Calculated properties

At the r²SCAN+D3(BJ)-ATM level, hexagonal Mg₂PdAl (11-20) (#194) (10.9-Å-thick slab) shows a theoretical band gap of 0.0 eV.
According to HSE, tetragonal CeOBiS₂ (#129) has a largest spin moment on one atom of 0.803 μB.
At the LDA level, a neutral C vacancy defect (Va_C) (next to 6 Ti) in rhombohedral Ti₆VMoC₄ (#160) (supercell of 24 atoms) shows a density of states within about 0.4 eV of the Fermi level of 0.881 states/eV per atom.
At the r²SCAN level, substitutional Au on the Si site (AuSi) in chalcopyrite magnesium silicon arsenide (#122) (25% Au-doped) shows a lattice constant c of 11.18 Å, a mean distance from the doped site to its 4 nearest neighbours of 2.508 Å and a change in volume per atom of 1.406 %.
At the TM level, substitutional Ag on the Si site (AgSi) in stannite Cu₂HgSiTe₄ (substitution level 1/5) (remark: doubtful: it includes the strain energy of another functional's geometry) shows a substitution energy of 1.0 eV.
According to mBJ, monoclinic YSc₃In₂N₆ (#10) has a theoretical widest gap near the Fermi level of 1.805 eV and a theoretical gap between filled and empty levels of 1.805 eV.
At the DSH level, substitutional Cl on the Br site (ClBr) (4-fold site) in orthorhombic ytterbium dibromide (YbBr₂) (#61) (substitution level 1/16) (remark: 4f levels left out) shows a theoretical widest gap near the Fermi level of 6.518 eV and a theoretical gap between filled and empty levels of 6.518 eV.
According to GGA-PBEsol, the (001) surface of Ge3Si2 (I41/amd) (7.0 Å film, hydrogen-capped) has an electron affinity of 3.4 eV.
According to r²SCAN, tetragonal ZrNb₂N (100) (#129) (9.8-Å-thick slab) has a work function of 3.4 eV.
According to LDA, Hf substituting for Ti in TiRh3 (Pm-3m) (1 in 8) has a density of states within about 0.4 eV of the Fermi level of 0.908 states/eV per atom.
At the r²SCAN level, substitutional Sc on the Hf site (ScHf) (site 2 of 4) in rhombohedral Hf₇C₃ (#166) (substitution level 1/28) shows a lattice constant a of 3.255 Å, a lattice constant c of 55.05 Å, a mean distance from the doped site to its 6 nearest neighbours of 2.355 Å and a change in volume per atom of 0.175 %.
According to GGA-PBEsol, YScSe2 (Cm) has a volume of 21 Å³ per atom.
According to HISS, tetragonal TiNiGe₂ (101) (#129) (10.1-Å-thick slab) has a density of states within about 0.2 eV of the Fermi level of 0.431 states/eV per atom.
At the r²SCAN level, a neutral H interstitial defect (Hᵢ) in orthorhombic Fe₉PtPdNi (#38) (supercell size: 24 atoms, reference: pure elements) (remark: doubtful: it includes the strain energy of another functional's geometry) shows a defect formation energy of 0.3 eV.
According to rev-vdW-DF2, Bi2SbTe (R-3m) (remark: doubtful: it includes the strain energy of another functional's geometry) has an energy of formation of 0.0 eV per atom.
According to GGA-PBEsol, a neutral Pt vacancy defect (VPt) in orthorhombic Fr₂PtTe₂ (#71) (supercell of 35 atoms) (remark: doubtful: the moment doesn't fit the electron count, so bands are partly filled on this k-mesh) has a net spin moment of the cell of 1.002 μB and a largest spin moment on one atom of 0.114 μB.